formula	symmetry	system	theory	remark	result
WCoSi	Amm2	-1.6% uniaxial strain along [010]	DFT (PBEsol)	-	density of electronic states g(E) within roughly 0.4 eV on either side of the Fermi level 0.595 states/eV per atom
hcp lanthanum	-	-	WC	-	density of electronic states g(E) within roughly 0.2 eV on either side of the Fermi level 1.852 states/eV per atom; mean Fermi speed 3.372 10⁵ m/s
MgZn2-type ScOs2	-	+0.5% uniaxial strain parallel to [1-100]	PET-OMat-S (machine-learned potential)	-	E(ε) − E(0) 0.216 meV atom⁻¹; axial stress under uniaxial loading (tensile positive) 0.810 GPa
Pt2Pd2GeSi3	No. 6	under biaxial strain of -3% in the (001) plane	DFT-LDA	-	density of electronic states g(E) within roughly 0.2 eV on either side of the Fermi level 0.285 states/eV per atom; mean in-plane stress σ_∥ (positive = tensile) -7.813 GPa
KAgAlF5	No. 47	shear strain of +3.38% between the [001] and [100] directions	PBE+D3	doubtful	hole effective mass (harmonic mean over directions) 5.258 mₑ
Si3GeSn2	No. 44	under biaxial strain of +1% in the (001) plane	DFT (PBEsol)	doubtful: the gap is so narrow that the bands may be crossed or inverted	calculated E_g^dir 0.137 eV
PdCoSn2Sb4	No. 12	-	DFT (PBE)	-	formation energy from the elements -0.17 eV/atom
In2GaAl3N6	No. 8	shear strain of +4.5% between the [100] and [010] directions	HSE06@PBE	-	calculated VBM–CBM gap 2.77 eV
Cs2NaLaCl6	P4/mmm	at 8 GPa	r2SCAN meta-GGA	-	mean atomic volume 27.0 Å^3/atom
TiCrO3	No. 155	under biaxial strain of +3% in the (0001) plane	PBE+U	-	net spin moment 0.68 μB per atom
Zr2CN	No. 59	-	revTPSS	doubtful: it includes the strain energy of another functional's geometry	total-energy difference E − E_Fmmm 0.890 meV atom⁻¹
HfZrSnS6	P3m1	-1% biaxial strain in the (0001) plane	PBE+D3(BJ)	-	mean atomic volume 21.6 Å^3/atom